First-principles data

Li4PtO4 (I4/m) by BEEF-vdW (remark: doubtful: it relaxed to a cell whose proportions differ from the given one's by over 8%) -> density of states N(E) averaged over approximately EF ± 0.2 eV 1.125 states/eV per atom
K4PtP2 (R-3m) by r²SCAN-L -> density of states N(E) averaged over approximately EF ± 0.2 eV 0.896 states/eV per atom
Nb4Al3 (I4/mmm) by r²SCAN+rVV10 -> density of states N(E) averaged over approximately EF ± 0.2 eV 0.852 states/eV per atom
TaTiNb4Ge4 (P4/m) by MGGAC -> density of states N(E) averaged over approximately EF ± 0.2 eV 0.500 states/eV per atom
Sc2Zr3N4 (P-3m1) by DFT-LDA (remark: doubtful) -> density of states N(E) averaged over approximately EF ± 0.2 eV 0.413 states/eV per atom
TiNb2Si2 (P4/mbm) by optB86b-vdW -> density of states N(E) averaged over approximately EF ± 0.2 eV 0.292 states/eV per atom
Zr2IrGa3 (R-3m) by GGA-PBEsol -> density of states N(E) averaged over approximately EF ± 0.2 eV 0.604 states/eV per atom
TiNb3B4 (Pmm2) by r²SCAN+D3(BJ)-ATM -> density of states N(E) averaged over approximately EF ± 0.2 eV 0.265 states/eV per atom
Ca2Al3Ga5 (C222) by HSE -> density of states N(E) averaged over approximately EF ± 0.2 eV 0.202 states/eV per atom
Ti5WMn4 (P4/mmm), at 16 GPa by optB88-vdW -> density of states N(E) averaged over approximately EF ± 0.2 eV 1.010 states/eV per atom
SrAg3Al2 (P6/mmm), -3% uniaxial strain along [0001] by r²SCAN -> density of states N(E) averaged over approximately EF ± 0.2 eV 0.476 states/eV per atom, uniaxial stress (+ tensile, − compressive) -1.759 GPa
WMoNi2 (P4/mmm) by DFT-LDA -> density of states N(E) averaged over approximately EF ± 0.2 eV 1.020 states/eV per atom
Nb4Pt5Pd (P4/mmm) by DFT-LDA -> density of states N(E) averaged over approximately EF ± 0.2 eV 0.703 states/eV per atom
SrNiSi2 (Cmcm) by GGA-PBEsol -> density of states N(E) averaged over approximately EF ± 0.2 eV 0.468 states/eV per atom
BaCaNi2Si2 (P4mm) by LAK -> density of states N(E) averaged over approximately EF ± 0.2 eV 0.614 states/eV per atom
CoPt2Cu2Al (Fmm2), at 6 GPa by EV93 -> density of states N(E) averaged over approximately EF ± 0.2 eV 0.794 states/eV per atom, spin polarisation near the Fermi level -31.18 %, highest spin moment of any atom 1.378 μ_B
Co2Si (Fm-3m) by TPSS -> density of states N(E) averaged over approximately EF ± 0.2 eV 1.408 states/eV per atom, Fermi-surface average of vF 3.087 10⁵ m/s, spin polarisation near the Fermi level -29.73 %, highest spin moment of any atom 0.188 μ_B
YNi2Ge2 (P4/nmm), on the lattice of YPt2Ge2 by r²SCAN+rVV10 -> density of states N(E) averaged over approximately EF ± 0.2 eV 0.619 states/eV per atom
Al3S4 (C2/m) by GGA-PBEsol -> density of states N(E) averaged over approximately EF ± 0.2 eV 0.197 states/eV per atom
Ba2SnPbO6 (P4/mmm) by optB86b-vdW -> density of states N(E) averaged over approximately EF ± 0.2 eV 0.241 states/eV per atom
WNb6 (I4/mmm) by optB88-vdW -> density of states N(E) averaged over approximately EF ± 0.2 eV 1.286 states/eV per atom
Ti2CoNi (I4/mmm), on the lattice of Ti2CoAl by DFT-LDA -> density of states N(E) averaged over approximately EF ± 0.2 eV 1.640 states/eV per atom
C54-TiSi2 by GGA-PBEsol -> density of states N(E) averaged over approximately EF ± 0.2 eV 0.365 states/eV per atom
V2CrMo (P4/mmm) by rev-vdW-DF2+SOC -> density of states N(E) averaged over approximately EF ± 0.2 eV 0.831 states/eV per atom
LaPtGe2 (Cmcm), +1.2% uniaxial strain along [010] by r²SCAN -> density of states N(E) averaged over approximately EF ± 0.2 eV 0.335 states/eV per atom, strain energy 1.092 meV per atom, uniaxial stress (+ tensile, − compressive) 1.358 GPa
TiFe4Zn (F-43m), -0.8% biaxial strain in the (110) plane by GGA-PBEsol (remark: doubtful) -> density of states N(E) averaged over approximately EF ± 0.2 eV 0.645 states/eV per atom, spin polarisation near the Fermi level 11.67 %, highest spin moment of any atom 1.570 μ_B, strain energy 2.056 meV per atom, average in-plane stress (tensile positive) -3.013 GPa
Sn4C3O (Cmmm) by GGA-PBEsol -> density of states N(E) averaged over approximately EF ± 0.2 eV 0.193 states/eV per atom, G_Hill 84.35 GPa, modulus of elasticity (Hill average) 211.8 GPa, νH 0.255, polycrystalline longitudinal sound velocity 5.695 km/s, polycrystalline transverse sound velocity 3.264 km/s
MnCo4Al2Cd (Pmmm), on the lattice of MnCo4Al2In by mBEEF -> density of states N(E) averaged over approximately EF ± 0.2 eV 0.536 states/eV per atom, spin polarisation near the Fermi level -1.79 %, highest spin moment of any atom 3.206 μ_B
MoB (I41/amd), at 10 GPa by r²SCAN -> density of states N(E) averaged over approximately EF ± 0.2 eV 0.298 states/eV per atom
Hg2MgTe3 (I4/mmm) by r²SCAN+D3(BJ) -> density of states N(E) averaged over approximately EF ± 0.2 eV 0.343 states/eV per atom
SnSi8C (R3m) by r²SCAN -> density of states N(E) averaged over approximately EF ± 0.2 eV 0.103 states/eV per atom
MgMnSi (P4/nmm), +1.2% uniaxial strain along [001] by HSE -> density of states N(E) averaged over approximately EF ± 0.2 eV 0.294 states/eV per atom, spin polarisation near the Fermi level 8.46 %, highest spin moment of any atom 3.362 μ_B